Relaxed structures from a DFT study of a Si vacancy near the interface of ZrO2/SiO2 on Si(001)

They can include metastable forms and reference structures, such as a clean host or a free molecule. Learned potentials proposed many of the starting structures, and made any amorphous part.

A periodic cell (H4O130Si121Zr33, charge -2), relaxed in r2SCAN:
288
Lattice="10.8885 0 0 0 10.8885 0 1.0815 -0.3679 38.1182" pbc="T T T"
O 2.818 2.776 0.142
O 8.276 8.152 0.202
Si 3.997 3.899 0.333
Si 9.421 9.306 0.325
Si 1.564 1.776 0.465
Si 7.159 7.018 0.549
Si 1.952 7.095 0.451
Si 4.047 9.437 0.489
Si 7.465 1.843 0.639
Si 9.132 3.626 0.673
Si 0.182 8.182 1.623
Si 2.789 0.113 1.695
Si 5.625 2.832 1.718
Si 8.439 0.056 1.771
Si 2.991 5.507 1.777
Si 5.585 8.237 1.796
Si 0.069 2.807 1.895
Si 8.252 5.436 1.865
Si 4.22 1.463 3.075
Si 1.513 4.204 3.13
Si 9.704 6.844 3.095
Si 1.494 9.567 3.061
Si 6.983 9.62 3.109
Si 9.749 1.335 3.241
Si 6.868 4.16 3.237
Si 4.303 6.844 3.197
Si 5.584 0.08 4.444
Si 0.218 -0.013 4.544
Si 8.308 2.749 4.491
Si 2.89 2.847 4.497
Si 0.163 5.53 4.501
Si 2.874 8.226 4.462
Si 8.297 8.204 4.483
Si 5.589 5.52 4.637
Si 1.564 1.417 5.838
Si 6.932 1.427 5.843
Si 9.671 4.137 5.84
Si 1.526 6.862 5.849
Si 9.685 9.542 5.842
Si 4.268 9.584 5.83
Si 4.168 4.24 5.986
Si 6.909 6.916 5.977
Si 2.906 0.039 7.193
Si 8.322 0.035 7.154
Si 5.584 2.8 7.208
Si 11.062 2.76 7.176
Si 8.323 5.5 7.234
Si 11.066 8.206 7.191
Si 2.884 5.714 7.4
Si 5.431 8.213 7.387
Si 9.72 1.348 8.509
Si 1.546 4.134 8.512
Si 1.75 9.344 8.506
Si 7.005 9.557 8.522
Si 4.305 1.374 8.563
Si 6.883 4.197 8.589
Si 9.751 6.814 8.577
Si 3.653 7.456 9.211
Si 11.147 10.769 9.788
Si 5.694 0.005 9.913
Si 8.318 2.729 9.881
Si 2.953 2.79 9.861
Si 11.114 5.436 9.932
Si 5.446 5.64 9.926
Si 8.357 8.172 9.899
Si 1.823 6.793 11.022
Si 4.381 9.277 10.993
Si 1.601 1.304 11.058
Si 9.713 4.046 11.214
Si 7.055 1.326 11.303
Si 4.349 4.084 11.307
Si 7.008 6.774 11.256
Si 9.774 9.491 11.254
Si 3.025 -0.098 12.268
Si 11.105 2.592 12.428
Si 0.363 8.089 12.456
Si 8.374 5.411 12.591
Si 2.974 5.471 12.612
Si 5.722 8.172 12.63
Si 8.385 -0.084 12.692
Si 5.703 2.677 12.667
Si 1.557 3.986 13.723
Si 1.712 9.54 13.715
Si 4.285 1.198 13.838
Si 9.819 1.288 13.935
Si 9.818 6.786 13.879
Si 7.034 4.072 14.043
Si 4.295 6.88 14.036
Si 7.048 9.453 14.162
Si 2.659 2.429 15.032
Si 0.597 0.124 15.138
Si 10.962 5.138 15.064
Si 8.759 2.935 15.198
Si 3.325 8.727 15.21
Si 5.128 10.363 15.226
Si 5.903 5.746 15.303
Si 8.31 7.814 15.429
O 1.608 1.317 15.631
O 9.858 4.063 15.716
O 7.143 6.715 15.761
H 0.858 5.764 16.156
O 3.127 3.223 16.395
H 5.356 -0.039 16.622
O 8.22 2.163 16.551
O 11.233 10.188 16.554
O 5.176 5.408 16.741
O 2.542 8.617 16.702
O 8.964 8.054 16.949
Si 1.325 9.321 17.523
Si 2.644 3.33 17.928
Si 7.914 2.707 18.032
O 6.54 3.558 17.954
O 10.078 5.887 18.032
O 1.124 3.944 18.077
Si 5.353 4.64 18.129
Si 9.832 7.482 18.191
O 11.272 8.216 18.251
O 9.283 3.443 18.549
O 2.702 1.871 18.607
O 3.869 4.168 18.623
Si 10.563 4.464 18.645
O 1.984 10.228 18.706
O 7.506 1.508 19.021
O 5.933 5.567 19.338
Si 2.083 0.723 19.532
O 9.049 7.732 19.639
O 0.585 1.234 19.936
O 6.664 10.101 20.03
O 10.791 4.708 20.233
Si 7.557 0.558 20.304
O 9.14 0.231 20.525
Si 6.386 5.185 20.841
O 2.95 0.546 20.893
Si 10.417 1.009 21.11
O 7.844 4.556 21.121
Si 9.222 7.991 21.23
Zr 5.982 8.804 21.339
O 5.313 4.135 21.502
O 6.356 6.646 21.568
O 10.395 8.953 21.614
O 7.089 1.224 21.697
Zr 9.759 4.464 21.83
O 3.282 5.74 21.756
O 10.049 2.397 21.936
O 4.132 8.225 21.97
O 7.871 8.57 22.044
O 9.356 6.593 22.107
O 2.871 3.132 22.209
Si 3.923 4.342 22.265
O 1.543 7.639 22.257
O 11.082 0.275 22.403
Si 3.022 7.159 22.469
O 5.374 10.289 22.63
Zr 3.168 1.012 22.805
O 11.314 4.804 23.205
Zr 0.688 9.21 23.194
Zr 7.597 6.621 23.372
O 2.583 9.942 23.366
Zr 6.603 0.856 23.596
O 4.911 1.951 23.655
O 1.629 1.801 23.83
O 3.884 4.559 23.927
O 6.479 5.007 23.934
Zr 10.447 1.534 24.035
O 8.872 4.868 24.004
O 8.429 1.994 24.084
O 3.349 7.179 24.138
O 5.898 7.612 24.12
Zr 1.867 3.82 24.232
Zr 4.445 9.196 24.217
Zr 10.432 6.016 24.82
O 11.466 7.832 24.782
O 10.644 10.605 24.84
O 8.726 7.455 24.853
O 6.25 10.146 24.966
Zr 7.536 3.619 25.142
Zr 5.041 5.936 25.096
O 3.733 0.311 25.172
O 10.993 3.086 25.339
O 6.598 1.681 25.633
O 1.387 5.467 25.563
Zr 4.54 2.207 25.805
O 2.714 3.031 26.007
O 5.606 4.019 26.072
Zr 2.142 7.308 26.142
O 3.731 8.746 26.138
O 6.701 6.291 26.452
O 3.764 6.018 26.647
O 8.597 9.778 26.62
O 9.786 6.011 26.705
Zr 6.792 -0.211 26.862
Zr 8.302 7.603 26.872
Zr 10.518 10.415 26.919
O 1.479 0.792 27.007
O 1.298 9.134 27.009
Zr 3.049 10.469 27.022
O 8.011 3.76 27.051
O 9.931 1.47 27.158
Zr 0.944 2.743 27.252
O 4.737 0.892 27.469
O 6.478 8.85 27.705
Zr 6.507 4.92 28.029
O 9.99 7.982 28.121
O 1.872 6.859 28.197
O 7.283 1.141 28.328
O 10.404 3.946 28.336
O 2.254 3.766 28.464
Zr 8.908 2.496 28.564
O 4.904 3.695 28.623
Zr 3.369 5.472 28.659
O 8.036 6.207 28.684
Zr 9.974 5.898 28.89
O 5.216 6.412 29.007
O 2.825 9.671 29.015
O 10.62 10.356 29.039
Zr 0.852 8.54 29.142
Zr 5.606 1.879 29.368
O 0.863 1.898 29.538
O 7.305 3.477 29.57
Zr 5.774 8.354 29.559
O 5.412 10.53 29.853
O 3.706 1.522 30.032
O 11.043 6.998 30.283
Zr 2.324 2.982 30.384
O 9.236 1.872 30.474
O 2.847 5.134 30.543
O 7.39 8.244 30.567
Zr 3.583 10.376 30.702
Zr 10.88 0.505 30.784
O 9.554 4.672 30.927
O 4.429 8.507 31.098
O 0.973 9.405 31.063
O 5.838 2.52 31.434
Zr 7.916 3.271 31.597
O 1.942 0.916 31.799
O 1.042 3.703 31.886
Si 7.7 8.437 32.143
O 3.514 3.416 32.246
Si 10.569 4.535 32.168
O 7.059 4.974 32.264
O 9.166 7.888 32.404
Zr 11.168 7.934 32.365
O 9.863 0.089 32.491
O 2.412 7.247 32.465
O 7.44 9.98 32.531
Si 4.83 2.627 32.716
Zr 2.518 5.21 32.686
O 7.806 1.729 32.833
O 11.22 5.862 32.809
O 3.172 9.877 32.907
O 6.505 7.615 32.964
Si 8.393 0.266 33.149
O 4.25 1.147 33.083
Si 2.731 0.523 33.193
O 4.727 5.97 33.181
Zr 4.067 8.003 33.203
O 9.745 3.644 33.284
Si 6.374 5.965 33.309
O 5.428 3.344 34.052
O 11.168 8.77 34.16
O 1.9 0.826 34.507
O 2.411 5.25 34.643
O 7.183 5.855 34.715
O 8.241 0.103 34.769
Si 9.965 3.481 34.95
O 3.389 7.65 35.041
O 11.49 2.923 35.277
O 8.762 2.548 35.449
O 9.227 7.505 35.442
O 3.464 2.578 35.511
O 9.623 4.955 35.501
Si 5.092 2.834 35.593
Si 10.717 8.184 35.6
O 6.176 1.602 35.718
Si 1.936 1.989 35.658
Si 8.466 6.096 35.706
Si 2.409 6.494 35.687
Si 7.79 1.283 35.788
O 11.786 7.018 35.93
O 5.413 3.841 36.828
O 10.777 9.261 36.832
O 1.847 1.293 37.11
O 2.83 5.936 37.142
O 7.831 6.034 37.19
O 8.13 0.841 37.284
H 10.666 3.665 37.442
H 5.765 9.63 37.38
O 4.025 7.952 38.114

A periodic cell (H4O130Si121Zr33, charge -1, net moment 1 μB), relaxed in r2SCAN:
288
Lattice="10.8885 0 0 0 10.8885 0 1.0815 -0.3679 38.1182" pbc="T T T"
O 2.944 8.328 0.01
O 2.828 2.773 0.157
O 8.284 8.148 0.218
Si 4.007 3.898 0.33
Si 9.429 9.303 0.324
Si 1.959 7.095 0.448
Si 1.571 1.774 0.465
Si 7.168 7.01 0.548
Si 4.055 9.44 0.494
Si 7.475 1.842 0.636
Si 9.141 3.627 0.678
Si 0.19 8.179 1.625
Si 2.797 0.116 1.705
Si 5.635 2.833 1.718
Si 8.446 0.052 1.767
Si 3.003 5.506 1.772
Si 5.591 8.229 1.793
Si 0.079 2.806 1.898
Si 8.26 5.432 1.875
Si 4.233 1.468 3.081
Si 1.532 4.203 3.127
Si 9.717 6.839 3.1
Si 1.505 9.56 3.064
Si 6.991 9.609 3.101
Si 9.755 1.332 3.234
Si 6.871 4.158 3.243
Si 4.31 6.841 3.197
Si 5.593 0.067 4.434
Si 0.224 -0.016 4.535
Si 8.314 2.744 4.484
Si 2.908 2.86 4.51
Si 0.187 5.524 4.501
Si 2.886 8.222 4.468
Si 8.298 8.192 4.481
Si 5.593 5.523 4.644
Si 1.571 1.419 5.824
Si 6.94 1.41 5.825
Si 9.69 4.129 5.821
Si 9.681 9.541 5.824
Si 4.288 9.569 5.833
Si 1.549 6.855 5.865
Si 4.182 4.262 6.019
Si 6.905 6.914 5.99
Si 8.331 0.031 7.146
Si 2.926 0.051 7.164
Si 11.066 2.748 7.166
Si 5.595 2.775 7.189
Si 8.343 5.485 7.209
Si 11.041 8.186 7.164
Si 5.438 8.214 7.421
Si 2.874 5.716 7.472
Si 9.751 1.316 8.495
Si 1.535 4.113 8.517
Si 7.006 4.069 8.541
Si 1.665 9.419 8.455
Si 7.017 9.557 8.511
Si 4.308 1.371 8.554
Si 9.743 6.802 8.568
Si 3.27 7.791 9.302
Si 11.13 10.775 9.818
Si 5.698 0.006 9.893
Si 8.374 2.66 9.886
Si 2.943 2.769 9.853
Si 5.669 5.393 9.937
Si 11.089 5.416 9.92
Si 8.361 8.171 9.885
Si 1.746 6.795 11.041
Si 4.356 9.331 11.002
Si 1.591 1.312 11.074
Si 9.701 4.04 11.227
Si 7.016 6.776 11.239
Si 7.044 1.315 11.308
Si 4.337 4.049 11.3
Si 9.751 9.486 11.263
Si 3.007 -0.075 12.299
Si 11.093 2.595 12.442
Si 11.217 8.1 12.487
Si 8.36 5.41 12.602
Si 2.98 5.484 12.578
Si 5.684 8.146 12.598
Si 8.365 -0.09 12.696
Si 5.696 2.666 12.683
Si 1.566 3.996 13.706
Si 1.701 9.543 13.727
Si 4.287 1.193 13.868
Si 9.804 1.279 13.937
Si 9.808 6.775 13.895
Si 4.279 6.873 14.033
Si 7.024 4.067 14.053
Si 7.024 9.43 14.137
Si 2.656 2.442 15.036
Si 0.586 0.131 15.144
Si 10.971 5.132 15.066
Si 8.756 2.927 15.206
Si 3.309 8.717 15.217
Si 5.121 10.34 15.233
Si 5.885 5.737 15.309
Si 8.294 7.806 15.431
O 1.586 1.341 15.611
O 9.87 4.049 15.698
O 7.125 6.71 15.751
H 0.866 5.758 16.157
O 3.109 3.239 16.395
H 5.38 -0.081 16.628
O 8.221 2.157 16.556
O 11.231 10.198 16.555
O 5.148 5.418 16.739
O 2.523 8.606 16.698
O 8.945 8.06 16.943
Si 1.315 9.322 17.529
Si 2.631 3.337 17.934
O 6.536 3.574 17.914
Si 7.903 2.716 18.035
O 10.064 5.893 18.015
O 1.113 3.954 18.077
Si 5.344 4.644 18.129
Si 9.813 7.486 18.192
O 11.253 8.221 18.244
O 9.275 3.451 18.541
O 2.687 1.87 18.594
O 3.863 4.166 18.624
Si 10.552 4.476 18.648
O 1.984 10.228 18.701
O 7.475 1.531 19.029
O 5.933 5.567 19.332
Si 2.076 0.725 19.531
O 9.032 7.736 19.633
O 0.577 1.23 19.931
O 6.648 10.114 20.032
O 10.781 4.728 20.23
Si 7.542 0.571 20.307
O 9.128 0.245 20.508
Si 6.386 5.196 20.84
O 2.948 0.552 20.886
Si 10.405 1.015 21.106
O 7.844 4.563 21.112
Si 9.217 8.001 21.227
Zr 5.977 8.82 21.35
O 5.313 4.147 21.498
O 6.359 6.661 21.558
O 10.399 8.958 21.595
O 7.084 1.23 21.705
O 3.28 5.749 21.746
Zr 9.754 4.471 21.834
O 10.045 2.406 21.927
O 4.128 8.235 21.964
O 7.871 8.588 22.044
O 9.35 6.604 22.102
O 2.877 3.137 22.204
Si 3.922 4.354 22.26
O 1.541 7.646 22.253
O 11.062 0.278 22.4
Si 3.02 7.167 22.465
O 5.349 10.313 22.638
Zr 3.173 1.017 22.799
O 11.315 4.809 23.201
Zr 0.683 9.214 23.188
Zr 7.598 6.633 23.372
O 2.576 9.951 23.365
Zr 6.596 0.865 23.606
O 4.903 1.961 23.671
O 1.631 1.803 23.817
O 3.879 4.575 23.919
O 6.481 5.018 23.928
Zr 10.446 1.538 24.034
O 8.874 4.875 23.996
O 8.427 2.002 24.083
O 3.349 7.189 24.133
O 5.895 7.625 24.113
Zr 1.868 3.823 24.227
Zr 4.439 9.202 24.22
Zr 10.433 6.021 24.819
O 11.466 7.836 24.778
O 10.645 10.611 24.839
O 8.728 7.459 24.853
O 6.253 10.151 24.965
Zr 7.539 3.628 25.139
Zr 5.041 5.942 25.091
O 3.734 0.31 25.18
O 10.999 3.087 25.336
O 6.601 1.685 25.638
O 1.389 5.468 25.56
Zr 4.548 2.211 25.825
O 2.722 3.029 25.996
O 5.606 4.021 26.057
Zr 2.142 7.308 26.139
O 3.73 8.749 26.138
O 6.703 6.289 26.448
O 3.765 6.02 26.642
O 8.602 9.777 26.62
O 9.786 6.01 26.703
Zr 6.806 -0.213 26.863
Zr 8.305 7.6 26.874
Zr 10.523 10.419 26.919
O 1.484 0.793 27.006
O 8.011 3.76 27.049
O 1.3 9.134 27.009
Zr 3.047 10.465 27.029
O 9.935 1.472 27.158
Zr 0.946 2.745 27.251
O 4.729 0.892 27.472
O 6.479 8.852 27.703
Zr 6.509 4.921 28.029
O 9.991 7.976 28.125
O 1.874 6.858 28.195
O 7.282 1.141 28.327
O 10.407 3.946 28.334
O 2.262 3.761 28.459
Zr 8.91 2.497 28.566
O 4.913 3.678 28.602
Zr 3.367 5.473 28.655
O 8.037 6.206 28.683
Zr 9.975 5.897 28.895
O 5.217 6.406 29.005
O 2.828 9.669 29.016
O 10.623 10.355 29.036
Zr 0.853 8.539 29.143
Zr 5.611 1.878 29.377
O 0.866 1.897 29.537
O 7.309 3.477 29.572
Zr 5.778 8.35 29.56
O 5.414 10.527 29.852
O 3.711 1.521 30.039
O 11.048 6.995 30.285
Zr 2.327 2.979 30.385
O 9.238 1.87 30.474
O 2.854 5.13 30.54
O 7.393 8.242 30.569
Zr 3.587 10.374 30.705
Zr 10.883 0.503 30.784
O 9.558 4.672 30.928
O 4.434 8.504 31.099
O 0.976 9.404 31.063
O 5.842 2.519 31.437
Zr 7.921 3.27 31.6
O 1.944 0.915 31.802
O 1.048 3.704 31.886
Si 7.704 8.436 32.145
O 3.518 3.415 32.248
Si 10.575 4.536 32.169
O 7.066 4.972 32.271
O 9.171 7.887 32.407
Zr 11.171 7.933 32.365
O 9.868 0.088 32.492
O 2.417 7.246 32.466
O 7.444 9.979 32.533
Si 4.833 2.626 32.718
Zr 2.523 5.21 32.685
O 7.812 1.729 32.838
O 11.224 5.862 32.811
O 3.176 9.876 32.907
O 6.51 7.614 32.967
Si 8.398 0.265 33.15
O 4.253 1.146 33.088
Si 2.734 0.521 33.194
O 4.732 5.969 33.185
Zr 4.073 8.002 33.202
O 9.753 3.641 33.284
Si 6.379 5.965 33.313
O 5.432 3.342 34.055
O 11.176 8.765 34.164
O 1.906 0.824 34.511
O 2.416 5.247 34.645
O 7.187 5.856 34.721
O 8.249 0.102 34.771
Si 9.971 3.478 34.949
O 3.395 7.65 35.044
O 11.494 2.919 35.287
O 3.469 2.575 35.523
O 8.767 2.55 35.456
O 9.633 4.954 35.502
O 9.233 7.503 35.453
Si 5.097 2.831 35.592
Si 10.725 8.179 35.6
O 6.182 1.601 35.725
Si 1.941 1.986 35.66
Si 8.473 6.091 35.705
Si 2.415 6.492 35.684
Si 7.796 1.283 35.786
O 11.794 7.015 35.94
O 5.42 3.838 36.831
O 10.784 9.256 36.837
O 1.854 1.291 37.116
O 2.842 5.937 37.144
O 7.845 6.023 37.196
O 8.136 0.842 37.287
H 5.775 9.636 37.389
H 10.677 3.68 37.452

A periodic cell (H4O130Si121Zr33, charge -1, net moment 1 μB), relaxed in r2SCAN:
288
Lattice="10.8885 0 0 0 10.8885 0 1.0815 -0.3679 38.1182" pbc="T T T"
O 2.901 2.78 0.152
O 8.356 8.16 0.22
Si 4.076 3.91 0.322
Si 9.5 9.314 0.322
Si 2.046 7.114 0.44
Si 1.642 1.789 0.475
Si 4.139 9.455 0.498
Si 7.553 1.852 0.622
Si 7.263 7.006 0.567
Si 9.232 3.636 0.673
Si 0.284 8.201 1.608
Si 2.873 0.133 1.714
Si 5.715 2.841 1.699
Si 8.523 0.069 1.762
Si 3.072 5.515 1.768
Si 5.67 8.226 1.787
Si 0.161 2.827 1.921
Si 8.396 5.443 1.897
Si 4.311 1.495 3.084
Si 9.893 6.846 3.117
Si 1.561 9.589 3.063
Si 7.069 9.612 3.079
Si 9.828 1.342 3.238
Si 6.974 4.147 3.213
Si 1.619 4.224 3.157
Si 4.38 6.847 3.188
Si 5.662 0.069 4.415
Si 2.941 8.239 4.444
Si 8.437 8.207 4.409
Si 8.404 2.753 4.498
Si 2.995 2.892 4.545
Si 0.293 0.011 4.559
Si 5.689 5.506 4.591
Si 0.37 5.568 4.609
Si 7.016 1.386 5.804
Si 9.799 4.142 5.834
Si 7.07 6.902 5.838
Si 9.753 9.537 5.823
Si 4.339 9.566 5.79
Si 1.642 1.447 5.855
Si 4.301 4.308 6.04
Si 1.798 6.9 6.017
Si 2.96 0.018 7.177
Si 8.34 -0.017 7.158
Si 5.644 2.731 7.163
Si 0.309 2.84 7.22
Si 8.383 5.468 7.18
Si 5.472 8.015 7.173
Si 11.09 8.166 7.186
Si 3.511 6.082 7.816
Si 6.924 9.45 8.447
Si 4.3 1.379 8.548
Si 9.729 1.389 8.468
Si 6.985 4.076 8.509
Si 1.739 4.303 8.513
Si 1.549 9.526 8.507
Si 9.738 6.796 8.564
Si 5.398 5.376 9.679
Si 2.869 7.946 9.667
Si 5.645 -0.052 9.847
Si 11.005 -0.042 9.838
Si 8.314 2.67 9.867
Si 2.899 2.76 9.855
Si 11.068 5.391 9.905
Si 8.282 8.132 9.856
Si 1.512 1.339 11.076
Si 6.815 6.734 11.088
Si 4.269 9.371 11.061
Si 9.638 4.042 11.205
Si 1.525 6.787 11.218
Si 9.635 9.492 11.245
Si 6.974 1.297 11.27
Si 4.279 4.048 11.271
Si 2.905 -0.043 12.325
Si 11.018 2.614 12.453
Si 8.205 5.409 12.501
Si 2.916 5.468 12.593
Si 5.604 8.11 12.578
Si 11.038 8.137 12.57
Si 8.278 -0.085 12.691
Si 5.626 2.662 12.652
Si 1.487 4.007 13.726
Si 1.605 9.555 13.745
Si 4.208 1.215 13.868
Si 9.727 1.279 13.935
Si 9.621 6.76 13.866
Si 6.947 4.068 14.02
Si 4.199 6.864 14.04
Si 6.935 9.415 14.116
Si 10.851 5.156 15.032
Si 2.583 2.456 15.05
Si 0.51 0.148 15.164
Si 8.673 2.935 15.187
Si 3.226 8.718 15.211
Si 5.037 10.339 15.211
Si 5.798 5.718 15.312
Si 8.182 7.792 15.442
O 1.512 1.357 15.627
O 9.784 4.054 15.687
O 7.008 6.711 15.787
H 0.711 5.847 16.11
O 3.063 3.242 16.404
O 8.125 2.177 16.537
H 5.318 -0.104 16.608
O 11.161 10.215 16.577
O 5.077 5.362 16.74
O 2.452 8.61 16.697
O 8.871 8.049 16.937
Si 1.248 9.325 17.535
Si 2.573 3.336 17.94
Si 7.847 2.705 18.034
O 6.468 3.548 17.973
O 9.995 5.889 18.019
O 1.055 3.958 18.055
Si 5.281 4.63 18.15
Si 9.745 7.483 18.188
O 11.184 8.218 18.235
O 9.224 3.44 18.524
O 2.627 1.864 18.588
O 3.797 4.161 18.648
Si 10.495 4.47 18.639
O 1.928 10.218 18.711
O 7.462 1.492 19.009
O 5.878 5.575 19.333
Si 2.03 0.718 19.534
O 8.977 7.74 19.635
O 11.423 1.225 19.94
O 6.619 10.1 20.035
O 10.741 4.711 20.219
Si 7.511 0.558 20.306
O 9.093 0.228 20.528
Si 6.366 5.194 20.831
O 2.912 0.548 20.883
Si 10.369 1.005 21.118
O 7.825 4.558 21.09
Si 9.193 7.999 21.227
Zr 5.96 8.807 21.357
O 5.302 4.142 21.498
O 6.35 6.656 21.557
O 10.388 8.941 21.585
O 7.047 1.233 21.695
O 3.266 5.742 21.748
Zr 9.729 4.463 21.834
O 10.018 2.399 21.936
O 4.111 8.227 21.965
O 9.327 6.596 22.096
O 7.855 8.588 22.058
O 2.868 3.13 22.205
Si 3.912 4.347 22.261
O 1.525 7.634 22.258
O 11.026 0.265 22.409
Si 3.005 7.158 22.468
O 5.325 10.311 22.639
Zr 3.163 1.007 22.795
O 11.301 4.798 23.196
Zr 0.666 9.205 23.188
Zr 7.586 6.63 23.377
O 2.558 9.944 23.364
Zr 6.582 0.859 23.602
O 4.891 1.957 23.674
O 1.618 1.79 23.809
O 3.869 4.569 23.919
O 6.47 5.012 23.925
Zr 10.434 1.528 24.044
O 8.862 4.868 23.995
O 8.414 1.991 24.083
O 3.338 7.182 24.136
O 5.883 7.62 24.111
Zr 1.857 3.812 24.22
Zr 4.425 9.197 24.222
Zr 10.428 6.012 24.815
O 11.457 7.829 24.78
O 10.643 10.601 24.848
O 8.724 7.454 24.852
O 6.248 10.143 24.961
Zr 7.528 3.621 25.137
Zr 5.032 5.934 25.09
O 3.728 0.297 25.18
O 10.996 3.079 25.338
O 6.592 1.677 25.637
O 1.385 5.461 25.552
Zr 4.542 2.203 25.824
O 2.715 3.02 25.991
O 5.599 4.013 26.058
Zr 2.135 7.299 26.138
O 3.727 8.738 26.14
O 6.705 6.279 26.444
O 3.76 6.012 26.642
O 8.601 9.772 26.619
O 9.788 6.005 26.702
Zr 6.802 -0.22 26.859
Zr 8.307 7.594 26.874
Zr 10.522 10.408 26.924
O 1.487 0.784 27.01
O 8.011 3.752 27.044
O 1.301 9.126 27.012
Zr 3.048 10.455 27.033
O 9.94 1.463 27.159
Zr 0.952 2.737 27.253
O 4.729 0.882 27.471
O 6.485 8.841 27.7
Zr 6.514 4.915 28.029
O 9.995 7.975 28.123
O 1.87 6.846 28.195
O 7.287 1.135 28.322
O 10.412 3.939 28.332
O 2.271 3.757 28.459
Zr 8.915 2.491 28.563
O 4.922 3.669 28.608
Zr 3.372 5.471 28.655
O 8.043 6.2 28.682
Zr 9.984 5.893 28.892
O 5.225 6.4 29.001
O 2.837 9.657 29.016
O 10.632 10.349 29.043
Zr 0.861 8.534 29.144
Zr 5.623 1.87 29.379
O 0.888 1.892 29.541
O 7.323 3.476 29.573
Zr 5.797 8.341 29.563
O 5.427 10.515 29.849
O 3.727 1.51 30.045
O 11.055 6.992 30.285
Zr 2.35 2.975 30.386
O 9.254 1.865 30.469
O 2.873 5.125 30.543
O 7.412 8.232 30.574
Zr 3.599 10.362 30.705
Zr 10.903 0.5 30.786
O 9.581 4.666 30.928
O 4.453 8.493 31.098
O 1 9.398 31.063
O 5.865 2.513 31.436
Zr 7.942 3.266 31.601
O 1.965 0.908 31.812
O 1.074 3.698 31.885
Si 7.73 8.433 32.148
Si 10.6 4.529 32.166
O 3.546 3.411 32.251
O 7.103 4.968 32.29
O 9.199 7.891 32.41
Zr 11.199 7.926 32.366
O 9.892 0.087 32.493
O 2.447 7.236 32.467
O 7.467 9.978 32.529
Si 4.859 2.619 32.72
Zr 2.548 5.202 32.691
O 7.834 1.727 32.838
O 11.251 5.855 32.809
O 3.204 9.869 32.905
O 6.542 7.611 32.978
Si 8.42 0.262 33.148
O 4.28 1.141 33.09
Si 2.762 0.513 33.2
O 4.768 5.963 33.2
Zr 4.106 7.994 33.201
O 9.786 3.63 33.282
Si 6.416 5.961 33.333
O 5.47 3.333 34.052
O 11.215 8.756 34.164
O 1.95 0.812 34.528
O 2.446 5.249 34.65
O 7.228 5.859 34.742
O 8.277 0.096 34.769
Si 10.016 3.471 34.945
O 3.426 7.657 35.041
O 11.539 2.911 35.282
O 8.812 2.545 35.452
O 3.513 2.576 35.525
O 9.682 4.949 35.495
O 9.277 7.501 35.464
Si 5.142 2.832 35.593
Si 10.768 8.178 35.605
O 6.227 1.602 35.736
Si 1.987 1.984 35.669
Si 8.525 6.084 35.718
Si 2.455 6.496 35.687
Si 7.84 1.28 35.788
O 11.834 7.013 35.953
O 5.472 3.851 36.819
O 10.84 9.266 36.831
O 1.906 1.305 37.133
O 2.906 5.951 37.141
O 7.93 6.001 37.222
O 8.203 0.836 37.282
H 5.856 9.671 37.401
H 10.783 3.689 37.452
O 4.125 7.968 38.111
